First-principles data

crystal & system & theory & remark & change in the electrode's Bader electron count caused by the defect \\
\hline
V_O in TiN(001)/m-HfO2(010)/TiN(001) with 7.5 additional O/nm² & 1.6 Å from the electrode's outer plane at interface 1, at a site bonded to 1 Hf + 1 Ti, 9.4×10¹³ per cm² & HSE & one site in one model; only metastable here & 0.92 \\